AgCu4Sn in F-43m, neutral Ag-on-Cu antisite, 24-atom cell, from the pure elements / PET-MAD-S 1.6 (machine-learned potential) / energy of formation: 0.48 eV
magnesium zinc oxide (Mg3ZnO4) in C2/m, neutral magnesium monovacancy (VMg) (site 3 of 3), 32-atom cell, from the pure elements / DFT-LDA (remark: doubtful: it includes the strain energy of another functional's geometry) / energy of formation: 8.50 eV
tantalum tungsten molybdenum carbide (Ta2WMoC4) in P3m1, neutral carbon monovacancy (VC) (next to 3 Mo and 3 Ta), 32-atom cell, from the pure elements / PET-MAD-S 1.6 (machine-learned potential) / energy of formation: 1.65 eV
Ti-Al compound Ti7Al6 in R-3m, neutral aluminum monovacancy (VAl), 52-atom cell, Ti-rich / DFT (PBEsol) / energy of formation: 1.11 eV
Al2InN2P in Cm, neutral nitrogen monovacancy (VN) (site 3 of 4), 36-atom cell, from the pure elements / PET-OMat-S (machine-learned potential) / energy of formation: 2.59 eV
AuInSb in P3m1, neutral Au vacancy, 27-atom cell, from the pure elements / r2SCAN meta-GGA / energy of formation: 0.53 eV
titanium iridium germanide (Ti6IrGe2) in P-62m, neutral germanium monovacancy (VGe), 27-atom cell, from the pure elements / r²SCAN+SOC / energy of formation: 3.83 eV
PPd8Si2 in P-1, neutral carbon interstitial (C_i), 33-atom cell, from the pure elements / r²SCAN-L (remark: doubtful: it includes the strain energy of another functional's geometry) / energy of formation: 2.77 eV